## gaseous CoCp(SMe2), name: (cyclopentadienyl)(dimethyl sulfide)cobalt
ωB97M-V without VV10//ωB97X-D3(BJ) results
permanent dipole moment (PDM): 4.31 D